Simulation summary

[DD-PBE0 on HSE06 geometries] diamond (carbon), complex formed by magnesium at a substitutional site and a monovacancy, charge +1, spin 3/2, about C2h symmetry (remark: such values missed their lab check; a state with opposed spins is lower; the ground state is unsure; not corrected for spin contamination; values under 150 MHz may be the supercell's): ZFS parameter D (spin-spin only) = -744 MHz, spin-spin ZFS parameter abs(E_SS) = 75 MHz